## interstitial O near the interface of orthorhombic Hf0.5Zr0.5O2(100) on amorphous SiO2, 4.4 Å into the amorphous SiO2 from interface 1, bonded to 2 Si at charge 0, bonded to 2 Si at charge -2
HISS results
remark: one site in one model; the defect moves or rebonds away from this site; the same calculation in HSE06 missed its lab check
position of the 0/-1 level above the valence-band top of orthorhombic Hf0.5Zr0.5O2: 3.58 eV